We ran LDA on a 5-layer stack of WSe2 in AbA CaC BcB CaC AcA stacking (sites lettered from the bottom, anions in capitals) (remark: not checked against measurements; the LDA lacks long-range dispersion) and found that its interlayer binding energy (per interface) is 12.69 meV/Å².
When the aqueous reaction H13FSi9 (SMILES F[Si]12[SiH2][SiH]3[SiH2][SiH]([SiH2][SiH]1[SiH2]3)[SiH2]2) + H2O → H15FOSi9 (SMILES O[Si]1(F)[SiH2][SiH]2[SiH2][SiH2][SiH2][SiH]([SiH2]2)[SiH2]1) (undissociated molecules at 1 mol/L in pure water, no explicit solvent) is calculated with ωB97M-V/C-PCM//B3LYP-D4 (remark: checked against only a few measurements), the Gibbs energy of reaction at 25 °C is -79.5 kJ/mol.
We ran ωB97M-V//ωB97X-D3(BJ) on the gas-phase electron-impact dissociative ionization SnH + e⁻ → Sn⁺ + H + 2e⁻ (remark: not checked against measurements) and found that its thermochemical threshold energy at 0 K is 9.59 eV.
We ran ωB97X-D3(BJ) on gaseous SiF3(SMe)⁻ (doublet, in loosely held pieces, anion of: trifluoro(methanethiolato)silane) and found that its shortest Si-F distance is 1.621 Å and its Si-S distance is 1.986 Å.
We ran r²SCAN+rVV10//rev-vdW-DF2 on the reaction SiHCl* → SiCl* + H* on Si-terminated NiSi2(111) (remark: the same calculation in rev-vdW-DF2 missed its lab check) and found that its activation barrier from the adsorbed reactant is 0.36 eV.
When cleavage on the (10-11) plane of Al2O3 [R-3c] (corundum-type structure, cut between atomic planes 0.44 Å apart, with O outermost on both sides) is calculated with PBEsol on rescaled r²SCAN geometries (remark: not checked against measurements), the relaxed work of separation (both faces together, in the 1×1 cell) is 4.72 J/m², the rigid work of separation (both faces together, unrelaxed) is 7.10 J/m² and the peak traction (in rigid separation, estimated at r2SCAN's peak opening) is 50.6 GPa.
When Er on In's site in zinc-blende InAs (neutral) is calculated with r²SCAN + T-matrix and Boltzmann transport (remark: this method missed its lab check; the host's gap nearly or wholly closes in this functional), the threshold defect concentration (lowering the lattice thermal conductivity at 300 K by 10%) is 7.2e+18 cm⁻³ and the threshold defect concentration (lowering the lattice thermal conductivity at 300 K by 50%) is 1.6e+20 cm⁻³.
When the homogeneous gas reaction WOF4 + SiH4 → W(SiH3)(OH)F4 (addition route) is calculated with ωB97X-D3(BJ), the reaction entropy at 298 K and 1 bar is -120.3 J/(mol K) and the zero-point contribution to the reaction enthalpy is 11.9 kJ/mol.
We ran rev-vdW-DF2//r²SCAN+rVV10 on the removal of one surface atom as Al(g) on H/Al(100) with 18.9 H atoms nm⁻² adsorbed on the originally clean surface (1.27 nm² cell) (remark: not checked against measurements; an upper bound) and found that its removal energy (at the easiest site found, with any ligands taken from the surface) is 3.44 eV.
When S_O in alpha-quartz SiO2 [P3_221, no. 154] (net spin 0 μB at charge +2 and 1 μB at charge +1) is calculated with HSE06 (remark: it has rearranged away from the named sites; the same atoms are lower as another defect), the mass-weighted displacement ΔQ between the charge states (+2/+1) is 8.90 amu^½ Å and the largest displacement of an atom between the charge states (+2/+1) is 0.75 Å.
We ran r²SCAN+rVV10//rev-vdW-DF2 on Al(CH3)* → Al* + CH3* on Ru(10-11) (remark: the same calculation in rev-vdW-DF2 missed its lab check) and found that its activation barrier from the adsorbed reactant is 0.61 eV.
We ran ωB97X-D3(BJ) on gaseous WHCl5⁻ (doublet, anion of: pentachlorohydridotungsten) and found that its lowest Hirshfeld spin population on one Cl atom is 0.01 and its highest Hirshfeld spin population on one Cl atom is 0.07.
When eta2-CuAl is calculated with PBEsol (remark: not checked against measurements), the electron-phonon coupling constant λ is 0.198, the transport electron-phonon coupling constant λ_tr (xx, along a) is 0.188, the transport electron-phonon coupling constant λ_tr (yy, along b) is 0.187, the transport electron-phonon coupling constant λ_tr (zz) is 0.208 and the logarithmic average phonon energy ω_log is 22.2 meV.
When a vanadium substitutional on carbon in 4H-SiC (4H polytype, quasi-cubic (k) C site, neutral, 3 unpaired electrons, V relaxed off the site, like an interstitial beside a vacancy) is calculated with PBEsol (remark: from a small supercell, whose images affect the defect strongly), the distance from V to Si (the 3rd nearest Si among the neighbors of V and of its starting site) is 2.21 Å, the stretching force constant between V and Si (the 3rd nearest Si among the neighbors of V and of its starting site) is 13.3 eV/Å², the distance from V to Si (the 4th nearest Si among the neighbors of V and of its starting site) is 2.91 Å and the stretching force constant between V and Si (the 4th nearest Si among the neighbors of V and of its starting site) is -1.5 eV/Å².
We ran PBE0-D3(BJ)/SMD//B3LYP-D4 on the acid attack by aqueous H3O⁺ on Si(OH)F2-OH that hydrolyzes its Si-O bond (3 further explicit waters, etchant at 1 mol/L, associative path) (remark: this method missed its lab check; the change with temperature is unreliable; probably too high, as the hydronium must stay beside the bond) and found that its log10 of the Eyring rate per bond in s⁻¹ (80 °C, 1 mol/L of etchant) is 2.2 and its log10 of the Eyring rate per bond in s⁻¹ (160 °C, 1 mol/L of etchant) is 2.5.
When the reaction Ir(EtCp)(cod)* → Ir(cyclo[CCH2CH2CHCHCH2CH2CH])(EtCp)* + H* on Ir(111) precovered with 3.7 NH per nm² (1.61 nm² cell, cod: 1,5-cyclooctadiene) is calculated with rev-vdW-DF2 (remark: this method missed its lab check on clean surfaces' barriers; the search may have missed a lower arrangement of the layer), the activation barrier from the adsorbed reactant is 0.66 eV.
We ran r²SCAN-D4//ωB97X-D3(BJ) on e + PF2Br → F + PFBr+ + 2e (dissociative ionization, gas phase) (remark: not checked against measurements) and found that its thermochemical threshold energy at 0 K is 13.86 eV.
We ran PBE0-D3(BJ)//ωB97X-D3(BJ) on the gas-phase DEA reaction GaCl2(AsH3) + e⁻ → GaCl(AsH3)⁻ + Cl (remark: not checked against measurements) and found that its thermochemical threshold energy at 0 K is 2.03 eV.
When a Zn_Ga-Sn_In pair in InGaZnO4 [P2/m, no. 10] (Ga and Zn ordered in rows, charge +1, spin 1/2, on the In site with 6 O at a mean 2.19 Å, about Cs symmetry, nucleus: Zn with 5 O at 1.96 to 2.19 Å, 2.07 Å from the atom with the most spin, mean of 2 alike) is calculated with r²SCAN on HSE06 geometries, the quadrupole coupling eQVzz/h of ⁶⁷Zn is 15.5 MHz and the net spin on the atom (in its Voronoi cell) is 0.009 electrons.
When the gas-phase reaction Al(C2H5)2Cl → Al(C2H5) + CH3CH2Cl is calculated with PBE0-D3(BJ) (remark: not checked against measurements), the reaction enthalpy at 298 K is 324.8 kJ/mol and the reaction entropy at 298 K and 1 bar is 161 J/(mol K).
We ran r2SCAN on an In atom (bonded to 6 O; to 5 O without the defect; 2.76 Å from the defect) at interstitial H (charge -1; as a hydroxyl; nearest metals Ga at 2.4 Å, In at 2.6 Å, In at 2.7 Å, In at 2.8 Å and In at 3.2 Å) in amorphous In-Ga-Zn oxide (In:Ga:Zn = 4:1:1) (remark: such values missed their lab check, which had only other elements; a learned potential made the glass; metals trap two of the electrons, and in HSE06 such forms are almost never as stable as charge +1; includes a lasting rearrangement of the glass) and found that its quadrupole coupling C_Q of ¹¹⁵In is -290 MHz and its field-gradient asymmetry η is 0.66.
When monoclinic (P21/c) HfO2 with Al on 6.25% of the cation sites and compensating vacancies on 1.56% of the O sites (clamped to the polar phase's (001) plane at +1% biaxial strain, in its own lowest orientation, one quasi-random Hf30Al2O63 cell) is calculated with HSE06 on r²SCAN+rVV10 geometries (remark: not checked against measurements), the theoretical band gap (counting any defect levels) is 5.66 eV.
We ran r2SCAN on O at the asymmetric 31° grain boundary (-5 -3 4)/(-3 2 1) in θ-CuAl2 (lowest arrangement found, 3.63 solute atoms per nm²) (remark: not checked against measurements; the solute changed the boundary's structure) and found that its segregation energy from its most stable site in bulk CuAl2 (negative if bound) (mean per solute atom) is -0.35 eV.
When an In atom (with a share of the trapped electrons; neighbours O at 2.10, 2.11, 2.13 and 2.25 Å; nearest metal Zn at 2.63 Å; 2.04 Å from the defect) at an O vacancy holding one H (charge -1; as H on metal; the missing O was bonded to 1 In and 3 Zn; nearest metals Zn at 1.6 Å, Zn at 1.8 Å, In at 2.0 Å, Zn at 2.1 Å and Zn at 3.5 Å) in amorphous In-Ga-Zn-O (In:Ga:Zn = 1:1:4) is calculated with HSE06 on r²SCAN geometries (remark: such values missed their lab check, which had only other elements; a learned potential made the glass; it may ionize in a larger cell; metals trap two of the electrons, and in HSE06 such forms are almost never as stable as charge +1), the quadrupole coupling C_Q of ¹¹⁵In is -138 MHz and the field-gradient asymmetry η is 0.78.